Relaxed structures from a DFT study of Sn on In's site next to W on In's site in InGaZnO4 (P2/m)

They can include metastable forms and reference structures, such as a clean host or a free molecule. Learned potentials proposed many of the starting structures, and made any amorphous part.

A periodic cell (Ga24In22O96SnWZn24, charge +2, net moment 2 μB), relaxed in HSE06:
168
Lattice="-6.6269 -7.6318 8.5523 -6.6422 7.5823 -8.6074 -3.3892 -9.5682 -8.6349" pbc="T T T"
O -9.952 -1.949 -14.956
Ga -8.344 -2.922 -14.72
O -13.353 -5.803 -12.843
O -6.703 -5.779 -12.784
O -8.351 -2.92 -12.791
O -9.998 -0.069 -12.802
O -10.002 -5.777 -12.685
O -11.645 -2.921 -12.701
O -8.293 2.818 -12.661
In -11.676 -4.836 -11.707
In -8.36 -4.826 -11.673
In -10.007 -1.972 -11.682
In -6.689 -1.962 -11.654
In -8.338 0.893 -11.675
O -11.711 -6.758 -10.705
O -6.721 -3.879 -10.661
O -8.362 -1.018 -10.675
O -8.369 -6.733 -10.558
O -10.017 -3.876 -10.565
Ga -14.997 -6.769 -8.651
Zn -11.68 -6.731 -8.723
Zn -5.047 -6.714 -8.662
Zn -6.695 -3.863 -8.683
Zn -8.336 -1.004 -8.697
Ga -13.37 -9.626 -8.627
Ga -6.731 -9.587 -8.608
Ga -8.38 -6.731 -8.62
Ga -10.02 -3.872 -8.632
Ga -5.03 -1.01 -8.571
Ga -6.67 1.853 -8.585
O -13.383 -7.749 -8.476
O -6.774 -7.703 -8.401
O -8.413 -4.852 -8.411
O -10.059 -1.986 -8.427
O -6.703 3.74 -8.437
O -9.984 -7.643 -8.299
O -11.626 -4.796 -8.303
O -4.988 -4.77 -8.275
O -6.639 -1.927 -8.267
O -8.274 0.932 -8.297
O -13.37 -9.631 -6.503
O -6.746 -9.612 -6.468
O -15.014 -6.783 -6.499
O -10.026 -3.865 -6.477
O -11.674 -1.023 -6.454
O -8.343 4.689 -6.456
O -9.972 -9.545 -6.369
O -8.4 -6.734 -6.422
O -3.394 -3.875 -6.425
O -5.058 -1.017 -6.413
O -6.697 1.845 -6.441
O -11.604 -6.664 -6.302
O -4.958 -6.68 -6.344
O -13.227 -3.834 -6.269
O -6.628 -3.828 -6.292
O -8.273 -0.962 -6.296
O -9.919 1.89 -6.336
O -4.923 4.765 -6.3
Ga -8.354 -10.524 -6.172
Ga -11.613 -4.789 -6.181
Zn -11.672 -10.544 -6.063
Zn -5.035 -10.521 -6.073
Zn -13.311 -7.69 -6.086
Ga -9.998 -7.66 -6.148
Zn -6.685 -7.668 -6.087
Ga -3.347 -7.648 -6.133
Zn -8.342 -4.802 -6.087
Ga -5 -4.795 -6.144
Zn -9.979 -1.943 -6.104
Ga -6.66 -1.942 -6.135
Ga -8.302 0.925 -6.144
Zn -3.34 -1.935 -6.04
Zn -4.99 0.922 -6.027
Zn -6.642 3.778 -6.025
O -8.36 -10.531 -4.229
O -10.007 -7.675 -4.192
O -5.023 -4.799 -4.195
O -11.494 -4.722 -4.156
O -6.7 -1.962 -4.166
O -13.186 -1.931 -4.163
O -8.327 0.91 -4.186
O -10 -13.391 -4.103
O -11.644 -10.534 -4.091
O -13.279 -7.666 -4.1
O -6.66 -7.644 -4.097
O -11.603 0.824 -4.083
O -8.452 -4.748 -4.04
O -10.045 -1.972 -4.044
O -3.313 -1.917 -4.047
O -4.97 0.932 -4.041
In -11.672 -12.45 -3.089
In -8.356 -12.43 -3.111
In -10 -9.594 -3.086
In -6.683 -9.572 -3.116
In -11.642 -6.745 -3.077
In -8.327 -6.742 -3.095
In -5.01 -6.705 -3.09
In -13.304 -3.874 -3.088
In -6.658 -3.853 -3.094
W -9.985 -3.847 -3.089
In -3.349 -3.836 -3.067
Sn -11.63 -0.981 -3.089
In -8.308 -0.972 -3.084
In -9.955 1.884 -3.093
In -6.638 1.879 -3.051
In -4.994 -0.978 -3.046
In -1.687 -0.964 -3.028
In -3.327 1.889 -3.034
O -11.695 -14.376 -2.1
O -6.709 -11.487 -2.11
O -8.352 -8.641 -2.09
O -9.987 -5.675 -2.133
O -3.369 -5.749 -2.077
O -11.53 -2.862 -2.131
O -5.036 -2.898 -2.071
O -6.685 -0.046 -2.06
O -8.35 -14.357 -2.005
O -9.997 -11.494 -1.97
O -11.644 -8.632 -1.964
O -5.027 -8.604 -1.97
O -13.264 -5.752 -1.998
O -6.688 -5.732 -1.997
O -8.504 -2.941 -2.012
O -10.05 -0.088 -2.002
O -1.652 -2.862 -1.941
O -3.319 -0.015 -1.922
Zn -6.682 -11.471 -0.14
Zn -8.324 -8.627 -0.107
Zn -9.974 -5.77 -0.107
Zn -3.345 -5.734 -0.093
Zn -11.622 -2.917 -0.056
Zn -5.006 -2.878 -0.077
Zn -6.652 -0.018 -0.063
Ga -10.004 -11.492 -0.026
Ga -5.029 -8.603 -0.039
Ga -6.693 -5.747 -0.039
Ga -8.363 -2.911 0.009
Ga -1.684 -2.872 0.019
Zn -0.002 -0.007 -0.004
O -11.683 -6.753 0.148
O -6.749 -3.864 0.116
O -8.377 -1.034 0.106
O -9.956 -15.269 0.236
O -8.382 -12.467 0.168
O -10.039 -9.607 0.186
O -5.08 -6.719 0.169
O -1.72 -0.988 0.195
O -6.616 -9.546 0.31
O -8.277 -6.689 0.271
O -9.941 -3.85 0.312
O -3.288 -3.796 0.297
O -11.568 -0.989 0.276
O -4.946 -0.939 0.309
O -6.698 -5.75 2.141
O -8.347 -2.902 2.13
O -4.932 -2.843 2.249
O -8.229 -8.575 2.294
O -9.889 -5.732 2.275
Ga -6.618 -9.538 2.428
Zn -8.313 -12.426 2.503
Ga -8.279 -6.693 2.47
Zn -4.993 -6.67 2.494
Ga -9.939 -3.847 2.468
Ga -3.311 -3.805 2.452
Zn -6.645 -3.82 2.551
O -8.268 -6.705 4.426
In -6.637 -5.721 5.542
O -6.569 -7.707 6.516

A periodic cell (Ga24In22O96SnWZn24, charge +3, net moment 1 μB), relaxed in HSE06:
168
Lattice="-6.6269 -7.6318 8.5523 -6.6422 7.5823 -8.6074 -3.3892 -9.5682 -8.6349" pbc="T T T"
O -9.954 -1.955 -14.954
Ga -8.35 -2.921 -14.719
O -13.34 -5.801 -12.837
O -6.711 -5.779 -12.774
O -8.347 -2.924 -12.786
O -9.99 -0.069 -12.794
O -9.998 -5.778 -12.686
O -11.645 -2.928 -12.696
In -11.679 -4.841 -11.701
In -8.359 -4.833 -11.66
In -10.01 -1.985 -11.688
In -8.352 0.847 -11.679
In -6.694 -1.987 -11.649
O -11.712 -6.753 -10.704
O -8.347 -1.03 -10.678
O -10.01 -3.875 -10.567
O -6.71 -3.884 -10.649
O -8.37 -6.727 -10.544
Ga -13.364 -9.616 -8.651
Zn -11.686 -6.742 -8.734
Zn -5.035 -6.715 -8.673
Zn -6.686 -3.867 -8.66
Zn -8.335 -1.018 -8.673
Ga -6.722 -9.593 -8.606
Ga -8.374 -6.734 -8.608
Ga -10.015 -3.878 -8.646
Ga -5.028 -0.991 -8.556
Ga -6.664 1.856 -8.522
Ga -8.303 4.696 -8.548
O -13.408 -7.729 -8.442
O -6.76 -7.703 -8.411
O -8.419 -4.846 -8.383
O -10.064 -2.005 -8.398
O -8.255 0.93 -8.381
O -6.7 3.723 -8.367
O -9.985 -7.65 -8.3
O -11.609 -4.799 -8.315
O -4.964 -4.772 -8.271
O -6.62 -1.92 -8.301
O -13.392 -9.62 -6.483
O -6.721 -9.615 -6.486
O -8.349 4.689 -6.457
O -15.02 -6.762 -6.409
O -8.4 -6.757 -6.432
O -10.063 -3.901 -6.368
O -3.384 -3.863 -6.375
O -13.257 -3.849 -6.394
O -11.705 -1.043 -6.403
O -5.045 -1.011 -6.426
O -6.707 1.82 -6.436
O -9.893 1.893 -6.375
O -9.962 -9.541 -6.324
O -11.623 -6.688 -6.341
O -4.957 -6.674 -6.33
O -6.612 -3.817 -6.324
O -8.278 -0.968 -6.334
O -4.914 4.764 -6.319
Ga -8.339 -10.522 -6.188
Ga -10.009 -7.662 -6.199
Ga -11.659 -4.819 -6.231
Zn -11.679 -10.544 -6.101
Zn -5.027 -10.523 -6.063
Zn -13.323 -7.689 -6.123
Zn -6.677 -7.671 -6.091
Ga -3.35 -7.65 -6.148
Zn -8.334 -4.815 -6.077
Ga -4.993 -4.79 -6.139
Zn -9.998 -1.962 -6.062
Ga -6.653 -1.937 -6.122
Ga -8.306 0.908 -6.102
Zn -3.34 -1.931 -6.022
Zn -4.985 0.923 -6.006
Zn -6.643 3.768 -6.017
O -8.347 -10.523 -4.242
O -10.103 -7.611 -4.196
O -11.812 -4.867 -4.163
O -4.997 -4.793 -4.181
O -13.326 -2.158 -4.17
O -6.672 -1.938 -4.181
O -8.318 0.903 -4.181
O -10.006 -13.367 -4.132
O -11.659 -10.511 -4.1
O -6.655 -7.656 -4.1
O -13.234 -7.61 -4.066
O -8.315 -4.811 -4.069
O -14.697 -4.736 -4.059
O -11.604 0.931 -4.108
O -10.025 -1.977 -4.026
O -3.296 -1.943 -4.013
O -4.96 0.941 -4.037
In -11.669 -12.45 -3.105
In -8.353 -12.428 -3.135
In -9.994 -9.591 -3.135
In -6.68 -9.572 -3.113
Sn -11.645 -6.734 -3.098
In -8.307 -6.72 -3.1
In -5.013 -6.704 -3.095
W -13.296 -3.87 -3.106
In -9.938 -3.866 -3.074
In -6.66 -3.844 -3.07
In -11.622 -0.953 -3.104
In -8.313 -0.987 -3.057
In -9.959 1.873 -3.083
In -3.387 -3.816 -3.045
In -5.006 -0.969 -3.04
In -1.689 -0.94 -3.036
In -6.64 1.879 -3.046
In -3.325 1.891 -3.01
O -11.681 -14.37 -2.108
O -6.717 -11.481 -2.106
O -8.376 -8.624 -2.13
O -10.094 -5.793 -2.135
O -3.3 -5.715 -2.128
O -11.849 -3.088 -2.147
O -5.029 -2.885 -2.052
O -6.677 -0.034 -2.056
O -8.361 -14.332 -2.011
O -10.001 -11.472 -2
O -5.008 -8.598 -1.974
O -11.649 -8.519 -2.006
O -6.659 -5.756 -1.965
O -13.177 -5.658 -2.042
O -8.328 -2.897 -1.966
O -1.491 -2.942 -1.984
O -9.976 -0.046 -1.966
O -3.327 -0.026 -1.921
Ga -8.365 -14.344 -0.092
Ga -10.011 -11.483 -0.071
Zn -6.681 -11.464 -0.139
Zn -8.337 -8.617 -0.143
Zn -9.976 -5.764 -0.077
Zn -3.324 -5.731 -0.09
Zn -4.999 -2.875 -0.057
Zn -6.651 -0.021 -0.076
Ga -5.02 -8.604 -0.043
Ga -6.673 -5.758 -0.013
Zn -11.631 -2.92 -0.016
Ga -8.328 -2.899 -0.005
O -10.049 -9.605 0.147
O -11.692 -6.744 0.141
O -1.712 -1.014 0.146
O -8.405 -12.467 0.169
O -5.041 -6.727 0.173
O -6.719 -3.874 0.179
O -9.931 -3.829 0.195
O -3.266 -3.791 0.229
O -11.567 -0.99 0.236
O -8.365 -1.014 0.189
O -9.942 -15.27 0.268
O -6.624 -9.519 0.284
O -8.278 -6.693 0.263
O -4.948 -0.931 0.326
O -6.698 -5.77 2.122
O -8.364 -2.916 2.128
O -9.901 -5.71 2.227
O -4.907 -2.847 2.243
O -8.246 -8.579 2.297
Zn -8.314 -12.416 2.416
Ga -6.65 -9.56 2.391
Ga -8.289 -6.691 2.448
Zn -4.983 -6.673 2.507
Ga -9.938 -3.841 2.495
Zn -6.64 -3.828 2.516
Ga -3.304 -3.813 2.48
O -8.301 -6.694 4.393
In -6.637 -5.715 5.492
O -6.639 -7.679 6.479
Zn -6.626 -7.639 8.495

A periodic cell (Ga24In22O96SnWZn24, charge +2, net moment 2 μB), relaxed in HSE06:
168
Lattice="-6.6269 -7.6318 8.5523 -6.6422 7.5823 -8.6074 -3.3892 -9.5682 -8.6349" pbc="T T T"
O -9.957 -1.954 -14.955
Ga -8.349 -2.922 -14.735
O -13.344 -5.808 -12.838
O -6.707 -5.779 -12.784
O -8.349 -2.915 -12.793
O -9.999 -0.07 -12.803
O -9.999 -5.776 -12.689
O -11.646 -2.926 -12.697
O -8.212 2.886 -12.612
In -11.679 -4.842 -11.705
In -8.358 -4.828 -11.674
In -10.01 -1.979 -11.688
In -6.696 -1.972 -11.661
In -8.366 0.881 -11.698
O -11.711 -6.755 -10.703
O -6.713 -3.876 -10.661
O -8.347 -1.008 -10.693
O -8.366 -6.725 -10.552
O -10.007 -3.872 -10.568
Zn -11.682 -6.738 -8.73
Zn -5.038 -6.715 -8.676
Zn -6.687 -3.863 -8.672
Zn -8.333 -1.004 -8.688
Ga -13.358 -9.613 -8.647
Ga -6.726 -9.591 -8.606
Ga -8.372 -6.731 -8.616
Ga -10.015 -3.876 -8.638
Ga -5.031 -0.986 -8.563
Ga -8.316 4.698 -8.593
Ga -6.662 1.869 -8.536
O -13.402 -7.728 -8.437
O -6.763 -7.702 -8.407
O -8.414 -4.848 -8.393
O -10.056 -1.998 -8.408
O -8.251 0.941 -8.378
O -6.704 3.736 -8.381
O -9.978 -7.652 -8.305
O -11.608 -4.8 -8.316
O -4.974 -4.775 -8.281
O -6.622 -1.918 -8.318
O -13.386 -9.617 -6.475
O -6.73 -9.61 -6.475
O -8.347 4.69 -6.45
O -15.024 -6.764 -6.432
O -8.4 -6.751 -6.43
O -11.615 -6.692 -6.351
O -13.25 -3.862 -6.376
O -10.053 -3.895 -6.4
O -3.391 -3.861 -6.408
O -11.706 -1.053 -6.417
O -5.051 -1.007 -6.439
O -6.704 1.832 -6.44
O -9.898 1.883 -6.365
O -9.958 -9.541 -6.328
O -4.962 -6.671 -6.335
O -6.615 -3.812 -6.331
O -8.267 -0.958 -6.349
O -4.916 4.766 -6.31
Ga -8.34 -10.525 -6.178
Ga -10.004 -7.664 -6.195
Ga -11.645 -4.821 -6.201
Zn -11.675 -10.543 -6.096
Zn -5.031 -10.527 -6.071
Zn -13.322 -7.683 -6.122
Zn -6.68 -7.668 -6.085
Ga -3.355 -7.65 -6.15
Zn -8.332 -4.81 -6.071
Ga -4.998 -4.788 -6.137
Zn -9.988 -1.953 -6.066
Ga -6.653 -1.933 -6.125
Ga -8.3 0.915 -6.107
Zn -3.346 -1.929 -6.021
Zn -4.987 0.927 -6.013
Zn -6.641 3.782 -6.031
O -8.351 -10.526 -4.231
O -10.093 -7.621 -4.197
O -11.717 -4.872 -4.167
O -5.005 -4.794 -4.185
O -13.339 -2.145 -4.171
O -6.669 -1.938 -4.186
O -8.31 0.909 -4.183
O -10.004 -13.378 -4.12
O -11.654 -10.508 -4.096
O -6.657 -7.655 -4.093
O -13.23 -7.596 -4.073
O -8.311 -4.808 -4.066
O -9.985 -1.945 -4.057
O -11.604 0.905 -4.093
O -3.323 -1.915 -4.033
O -4.965 0.944 -4.042
In -11.669 -12.451 -3.106
In -8.353 -12.436 -3.123
In -9.994 -9.592 -3.117
In -6.68 -9.575 -3.106
Sn -11.632 -6.722 -3.105
In -8.308 -6.718 -3.089
In -5.017 -6.704 -3.085
W -13.29 -3.877 -3.111
In -9.949 -3.857 -3.083
In -6.657 -3.844 -3.067
In -11.616 -0.992 -3.076
In -8.309 -0.987 -3.062
In -9.961 1.865 -3.082
In -3.366 -3.822 -3.046
In -5.003 -0.971 -3.044
In -1.694 -0.963 -3.024
In -6.64 1.881 -3.049
In -3.323 1.888 -3.024
O -11.686 -14.373 -2.11
O -6.714 -11.488 -2.104
O -8.37 -8.628 -2.119
O -10.07 -5.82 -2.116
O -3.342 -5.751 -2.094
O -11.733 -3.037 -2.141
O -5.026 -2.89 -2.052
O -6.674 -0.035 -2.057
O -8.359 -14.341 -2.001
O -10.004 -11.477 -1.992
O -5.014 -8.607 -1.967
O -11.65 -8.514 -2.012
O -6.664 -5.756 -1.957
O -13.157 -5.653 -2.049
O -8.32 -2.898 -1.958
O -1.59 -2.929 -1.971
O -9.967 -0.046 -1.956
O -3.332 -0.019 -1.916
Ga -8.365 -14.341 -0.072
Ga -10.011 -11.485 -0.051
Zn -6.683 -11.475 -0.127
Zn -8.333 -8.622 -0.128
Zn -9.972 -5.764 -0.08
Zn -3.334 -5.738 -0.085
Zn -11.626 -2.914 -0.092
Zn -4.998 -2.88 -0.061
Zn -6.646 -0.024 -0.077
Ga -5.026 -8.613 -0.032
Ga -6.672 -5.762 -0.005
Ga -8.323 -2.9 -0.003
O -10.055 -9.6 0.137
O -11.694 -6.738 0.144
O -8.403 -12.466 0.165
O -5.052 -6.737 0.188
O -6.716 -3.879 0.188
O -9.925 -3.829 0.24
O -8.36 -1.015 0.196
O -1.719 -1.007 0.171
O -9.948 -15.27 0.266
O -6.626 -9.535 0.286
O -8.275 -6.694 0.273
O -3.276 -3.798 0.273
O -11.561 -0.984 0.26
O -4.946 -0.937 0.328
O -6.696 -5.774 2.137
O -8.353 -2.912 2.14
O -9.898 -5.717 2.237
O -8.245 -8.585 2.282
O -4.912 -2.845 2.257
Ga -6.65 -9.571 2.417
Zn -8.322 -12.416 2.491
Ga -8.287 -6.698 2.457
Zn -4.984 -6.687 2.524
Ga -9.939 -3.839 2.471
Zn -6.637 -3.832 2.528
Ga -3.302 -3.815 2.466
O -8.299 -6.706 4.399
In -6.635 -5.733 5.506
O -6.643 -7.685 6.494
Zn -6.628 -7.641 8.501

A periodic cell (Ga24In22O96SnWZn24, charge +3, net moment 1 μB), relaxed in HSE06:
168
Lattice="-6.6269 -7.6318 8.5523 -6.6422 7.5823 -8.6074 -3.3892 -9.5682 -8.6349" pbc="T T T"
O -9.947 -1.95 -14.959
Ga -8.34 -2.918 -14.72
O -13.361 -5.802 -12.856
O -6.701 -5.785 -12.776
O -8.344 -2.919 -12.793
O -9.99 -0.069 -12.81
O -10 -5.779 -12.691
O -11.642 -2.919 -12.712
O -8.275 2.823 -12.656
In -11.678 -4.835 -11.73
In -8.361 -4.828 -11.677
In -10.005 -1.972 -11.694
In -6.691 -1.968 -11.652
In -8.334 0.892 -11.688
O -11.716 -6.758 -10.726
O -6.724 -3.883 -10.66
O -8.359 -1.013 -10.683
O -8.377 -6.735 -10.558
O -10.016 -3.875 -10.576
Zn -11.681 -6.741 -8.758
Ga -14.988 -6.772 -8.651
Zn -5.046 -6.716 -8.651
Ga -10.01 -3.865 -8.656
Zn -6.691 -3.865 -8.689
Zn -8.334 -1 -8.711
Ga -13.364 -9.634 -8.628
Ga -6.737 -9.586 -8.597
Ga -8.385 -6.734 -8.625
Ga -5.029 -1.019 -8.554
Ga -6.661 1.857 -8.579
Zn -6.644 7.575 -8.606
O -13.373 -7.758 -8.485
O -6.781 -7.7 -8.395
O -8.409 -4.855 -8.412
O -10.059 -1.978 -8.435
O -6.708 3.74 -8.45
O -9.993 -7.638 -8.293
O -11.625 -4.799 -8.322
O -4.985 -4.766 -8.268
O -6.644 -1.931 -8.258
O -8.267 0.936 -8.31
O -13.359 -9.632 -6.505
O -6.753 -9.613 -6.468
O -15.002 -6.785 -6.499
O -10.021 -3.861 -6.504
O -11.676 -1.018 -6.456
O -6.69 1.843 -6.451
O -8.347 4.686 -6.463
O -9.98 -9.529 -6.352
O -8.404 -6.734 -6.408
O -4.954 -6.684 -6.352
O -3.381 -3.877 -6.425
O -5.065 -1.02 -6.404
O -11.604 -6.644 -6.267
Ga -11.609 -4.781 -6.279
O -6.623 -3.83 -6.27
O -8.277 -0.958 -6.288
O -9.924 1.889 -6.35
O -4.926 4.767 -6.296
Ga -8.363 -10.519 -6.171
Ga -4.99 -4.799 -6.157
O -13.212 -3.836 -6.25
Ga -8.303 0.93 -6.16
Zn -5.035 -10.52 -6.084
Zn -13.305 -7.69 -6.082
Zn -6.684 -7.668 -6.095
Ga -10.003 -7.647 -6.139
Ga -3.341 -7.649 -6.142
Zn -8.34 -4.801 -6.121
Zn -9.982 -1.938 -6.141
Ga -6.669 -1.946 -6.141
Zn -11.669 -10.532 -6.033
Zn -3.336 -1.936 -6.036
Zn -4.992 0.915 -6.011
Zn -6.646 3.779 -6.027
O -8.366 -10.528 -4.227
O -10.017 -7.64 -4.16
O -5.002 -4.808 -4.206
O -13.182 -1.939 -4.152
O -8.331 0.916 -4.202
O -10.002 -13.397 -4.088
O -11.638 -10.535 -4.073
O -13.263 -7.664 -4.094
O -6.657 -7.638 -4.103
O -8.472 -4.721 -4.056
O -11.392 -4.609 -4.14
O -10.061 -2.028 -4.062
O -6.737 -1.977 -4.149
O -11.605 0.812 -4.084
O -3.318 -1.915 -4.042
O -4.971 0.926 -4.033
In -11.669 -12.454 -3.07
In -8.355 -12.431 -3.111
In -9.993 -9.601 -3.07
In -6.682 -9.571 -3.13
In -8.317 -6.741 -3.1
In -4.999 -6.712 -3.097
In -13.317 -3.852 -3.06
W -9.981 -3.856 -3.086
In -6.627 -3.872 -3.135
In -3.343 -3.835 -3.066
Sn -11.634 -0.99 -3.088
In -8.318 -0.953 -3.112
In -9.961 1.887 -3.112
In -6.639 1.881 -3.058
In -11.64 -6.776 -3.035
In -4.996 -0.978 -3.032
In -1.694 -0.958 -3.02
In -3.328 1.888 -3.019
O -11.696 -14.379 -2.087
O -6.705 -11.486 -2.126
O -8.349 -8.633 -2.092
O -3.361 -5.75 -2.082
O -9.981 -5.602 -2.116
O -11.521 -2.874 -2.111
O -5.046 -2.903 -2.077
O -6.702 -0.051 -2.066
O -8.342 -14.362 -2.006
O -9.99 -11.497 -1.959
O -5.028 -8.605 -1.98
O -13.222 -5.737 -2.017
O -6.698 -5.72 -2.02
O -8.629 -3.007 -2.028
O -10.038 -0.117 -2.026
O -11.641 -8.645 -1.949
O -1.664 -2.854 -1.933
O -3.326 -0.016 -1.913
Zn -6.688 -11.466 -0.167
Zn -8.321 -8.629 -0.106
Ga -5.034 -8.599 -0.052
Zn -9.974 -5.771 -0.051
Zn -3.348 -5.732 -0.097
Zn -5.018 -2.873 -0.079
Zn -6.658 -0.012 -0.067
Ga -9.994 -11.494 -0.016
Ga -6.7 -5.743 -0.048
Zn -11.627 -2.913 -0.036
Ga -1.693 -2.869 0.03
O -11.678 -6.758 0.13
O -6.767 -3.859 0.086
Ga -8.368 -2.912 0.105
O -8.374 -1.048 0.082
O -9.948 -15.268 0.237
O -8.37 -12.47 0.17
O -10.034 -9.607 0.196
O -5.09 -6.714 0.152
O -1.723 -0.984 0.202
O -6.614 -9.552 0.31
O -8.276 -6.691 0.255
O -9.947 -3.85 0.337
O -3.3 -3.792 0.295
O -11.562 -0.986 0.274
O -4.959 -0.935 0.311
O -6.703 -5.743 2.134
O -8.346 -2.9 2.149
O -4.946 -2.84 2.244
O -8.222 -8.574 2.3
O -9.888 -5.74 2.273
Ga -6.613 -9.539 2.427
Ga -3.321 -3.804 2.44
Zn -8.302 -12.429 2.505
Ga -8.273 -6.695 2.487
Zn -4.998 -6.666 2.49
Ga -9.949 -3.852 2.489
Zn -6.638 -3.825 2.58
O -8.267 -6.703 4.436
In -6.636 -5.726 5.559
O -6.566 -7.716 6.522
